Simulation summary

[PBE0@PBE] ordered In0.5Ga0.5S (R3m, rhombohedral): calculated band gap = 2.27 eV